crystal	space group	case	theory	remark	result
the gas-phase dissociative ionization e⁻ + AlCl2(Me-amd) → AlCl(Me-amd)⁺ + Cl + 2 e⁻	-	Me-amd: N,N'-dimethylacetamidinato	B2GP-PLYP-D3(BJ)//ωB97X-D3(BJ)	not checked against measurements	thermochemical reaction threshold ΔE(0 K) 10.81 eV
the gas-phase dissociative electron attachment e⁻ + MoF4 → MoF3⁻ + F	-	-	r2SCAN-D4//ωB97X-D3(BJ)	not checked against measurements; a ground state's spin is unsure	thermochemical reaction threshold ΔE(0 K) 3.53 eV
free-standing (100) film of 3 cation layers cut from body-centred tetragonal (P42/mnm) AlN	-	hkl relative to a 5.3 Å × 5.3 Å × 3.1 Å cell, unpassivated	PBEsol on r2SCAN+rVV10 geometries	not checked against measurements	surface energy σ (mean of both faces) 1.65 J/m2; energy referenced to the bulk hexagonal wurtzite (P63mc) crystal 639.0 meV per cation; energy of the crystal that it was cut from relative to the bulk wurtzite (P63mc) phase 76.8 meV per cation; absolute electrostatic potential energy difference between the vacuum regions on either side of the slab 0.00 eV
amorphous InGaZnO4	-	In atom (with a share of the trapped electrons; neighbours O at 2.10, 2.30 and 2.34 Å; nearest metal In at 2.82 Å; 2.56 Å from the defect) at interstitial H (charge -1; as a hydroxyl; nearest metals In at 2.5 Å, In at 2.5 Å, In at 2.6 Å, Zn at 2.9 Å and Ga at 3.1 Å)	LAK ΔSCF on r2SCAN geometries	not checked against measurements; a learned potential made the glass; metals trap two of the electrons, and in HSE06 such forms are almost never as stable as charge +1; includes a lasting rearrangement of the glass; without the cell's charged background, about 0.2 eV higher per unit of positive charge	In 3d chemical shift in binding energy, referenced to the average of all In sites in the defect-free film -0.02 eV
amorphous SiO2 with 4.1 OH per nm²	-	inhibitor layer of 2,2,6,6-tetramethyl-3,5-heptanedione (enol) (bound by Hthd + OH* → C11H19O2* + H2O), 1.45 nm² cell	optB88-vdW//r2SCAN+rVV10	r2SCAN+rVV10 missed its lab check on layers' densities and losses; one patch of a glass that a learned potential made; the full layer is unfavourable at 200 °C and 100 Pa; the slab has a lower form	saturation packing density, limited by available sites or by a loss of over 0.6 eV in energy gain relative to the first molecule 1.4 molecules per nm²
clean GaAs(001)-β2(2×4)	-	neutral C atom on As's site, 2.55 nm² cell	rev-vdW-DF2//r2SCAN+rVV10	r2SCAN+rVV10 missed its lab check; a carrier lies partly on the slab's underside; may include the trapping of the dopant's carrier	segregation energy from the seventh atomic layer to the top atomic layer (negative if favourable) 0.60 eV; segregation energy from the seventh atomic layer to the third atomic layer (a fourfold site) (negative if favourable) -0.15 eV; segregation energy from the seventh atomic layer to the third atomic layer (a threefold site next to one anion) (negative if favourable) 0.59 eV; segregation energy from the seventh atomic layer to the fifth atomic layer (negative if favourable) 0.10 eV
Ru(0001) (clean surface)	-	reaction Ta(NtBu)(NMe2)3 → Ta(NtBu)(NMe2)2* + NMe2* (Ta(NtBu)(NMe2)3 = (tert-butylimido)tris(dimethylamido)tantalum), surface cell area 1.01 nm²	RPBE//r2SCAN+rVV10	not checked against measurements	energy change of reaction from isolated reactants to adsorbed products 0.27 eV
HZO (HfZrO4)	Cmmm	B at an interstitial site (B_{i})	r2SCAN with HSE06 band edges	a lower state may be missing; such peaks were too low in GaN	vertical emission energy for radiative hole capture by the -3 state 3.45 eV